formula, symmetry, case, method, remark, result, expt.
(110)-oriented BC8 Ge surface, -, 9.8 Å layer with hydrogen surface passivation, PW91, -, calculated VBM–CBM gap 0.00 eV, -
(110)-oriented KHS surface, "P21/m, #11", 9.5 Å thick layer, PBE+D3(BJ), -, ionization potential (IP) 4.60 eV, -
TiTaC2, R-3m, "neutral Ti vacancy, 32-atom cell, from the pure elements", DFT-PBE, doubtful: it includes the strain energy of another functional's geometry, formation energy 7.20 eV, -
TaMo, -, "(100) surface slab, t ≈ 10 Å, outermost Ta atoms replaced with Nb", vdW-DF-cx, -, work function Φ 3.94 eV, -
(100)-oriented IrNiSi2 surface, "Pmn21, #31", 7.0 Å thick layer, DFT (LDA), -, D(E) averaged from about 0.2 eV below to about 0.2 eV above EF 0.513 states/eV per atom, -
GeSiN2O, "P21, #4", "neutral vacant N site (next to 1 Ge and 2 Si), 30-atom supercell", DFT-PBEsol, -, average displacement of first-nearest-neighbor atoms away from the defect site -0.090 angstrom; largest displacement magnitude among host-lattice atoms 0.336 angstrom, -
Li5TiNAs2, P4/mmm, "V substituting for Ti, 1 in 4", DFT-PBEsol, -, "length of lattice vector a 5.494 angstrom; unit-cell parameter c 3.947 angstrom; doped-site bond distance d_avg, averaged over the 2 nearest neighbours 1.925 angstrom; atomic volume change ΔΩ/Ω0 -1.044 %", -
Mg3S2Se, "P3m1, #156", "As on the S site (site 2 of 2), on 1 of 8 sublattice sites", LAK, doubtful, net spin magnetization integrated over the cell 1 μ_B, -
Ta2NbC3, "P-3m1, #164", "neutral vacant C site (next to 6 Ta), 24 atoms per supercell, pure elements as reference", DFT-PBE, -, formation energy 0.61 eV, -
W4SnMo3S16, "P-6m2, #187", -, DFT-PBE, doubtful: it includes the strain energy of another functional's geometry, mixing energy relative to WMoS4 and WSnS4 in the P-6m2 structure 92.83 meV atom⁻¹, -
MgCdZnO3, "Cm, #8", -, DFT-r2SCAN, -, volume 13.2 A^3/atom, -
ordered ZnTe0.5Se0.5, "Cm, #8", -, Stillinger-Weber (force field), -, VRH shear modulus G 31.46 GPa; Young's modulus (Voigt–Reuss–Hill average) 82.70 GPa; highest zone-center phonon frequency of the computed cell 319.2 cm⁻¹, -
IrFe2Ni, P4/mmm, -, DFT-PBE, -, largest local magnetic moment (spin contribution) 2.726 μ_B, -
CsRbTeBr6, "F-43m, #216", -, HSE06@PBE, -, calculated VBM–CBM gap 2.75 eV, -
(0001)-oriented beta-Si3N4 surface, -, 4.4 Å thick layer, HSEsol, -, calculated VBM–CBM gap 2.43 eV, bulk Si3N4 (amorphous): band gap 5.0 eV (approximate value)
(001)-oriented monoclinic HfO2 surface, "P21/c, #14", 5.3 Å thick layer, PET-OMat-S+D3(BJ) (machine-learned potential), "doubtful: the cells may differ in a second way, such as a distortion that only some of them made, so their differences needn't come from the stated change", surface formation energy 1.54 J m⁻², -
(0001)-oriented β-Sn3N4 surface, -, 8.7 Å thick layer, DFT-PBE, -, mean nearest-neighbor separation 2.031 angstrom; film thickness (nucleus to nucleus) 7.711 angstrom; shortest interatomic distance d_min 1.973 angstrom, -
β-GaS, P63/mmc, "sheet, 1 layer", PBE+D3(BJ), -, ionization potential (IP) 6.26 eV, GaS (P63/mmc): ionisation energy 6.5 eV
Ni3PtSi4, Pm, "neutral Pt-on-Ni antisite (site 3 of 3), 32-atom cell", DFT-r2SCAN, -, D(E) averaged from about 0.4 eV below to about 0.4 eV above EF 0.276 states/eV per atom, -
(111)-oriented NiAg3 surface, "Pm-3m, #221", 4.5 Å thick layer, DFT-PBEsol, -, work function Φ 4.85 eV, -
wurtzite HgS, P63mc, "(10-10) surface, 14.4 Å film", WC, -, ionization potential (IP) 5.49 eV, HgS (phase not stated): ionisation energy 5.9 eV (photoelectric threshold)
HfSnS4, P3m1, "Se substituting for S (site 2 of 4), 1 in 16", r²SCAN+rVV10, doubtful: it includes the strain energy of another functional's geometry, substitution energy E_sub 0.28 eV, -
HfSSe, Cm, -, DFT-PBE, -, calculated VBM–CBM gap 0.65 eV, -
Ti3VC2N2, "R3m, #160", -, PET-OMAD-S (machine-learned potential), -, bulk modulus 261 GPa, -
ScGaO3, "R3c, #161", -, DFT (LDA), doubtful: it includes the strain energy of another functional's geometry, ΔHf -2.99 eV atom⁻¹, -
PtPd2, "P-3m1, #164", "neutral vacant Pd site (next to 6 Pd and 6 Pt), supercell size: 24 atoms, chemical potential limit: Pd-rich", DFT-PBE, -, formation energy 0.87 eV, -
Au3Cu3In2Sn, "P3m1, #156", -, DFT-PBE, -, ΔHf 0.00 eV atom⁻¹, -
Ag3In2, "R-3m, #166", -, PET-MAD-S 1.6 (machine-learned potential), -, ΔHf 0.02 eV atom⁻¹, -
(100)-oriented WTiO4 surface, "Pmma, #51", 3.9 Å thick layer, PET-MAD-S 1.6 (machine-learned potential), -, surface formation energy 0.93 J m⁻², -
(110)-oriented Pd2Ni3 surface, "I4/mmm, #139", 5.7 Å thick layer, SevenNet-l3i5 (machine-learned potential), -, surface formation energy 1.75 J m⁻², -
(110)-oriented RuFe2Ni surface, "P4/mmm, #123", 6.3 Å thick layer, DFT-PBE, -, work function Φ 4.85 eV, -
GeScSbSe2Te2, "F222, #22", -, DFT-PBE, -, D(E) averaged from about 0.4 eV below to about 0.4 eV above EF 0.246 states/eV per atom; mixing energy relative to GeSc2Se2Te2 and GeSb2Se2Te2 in the I-4m2 structure -1.577 meV atom⁻¹, -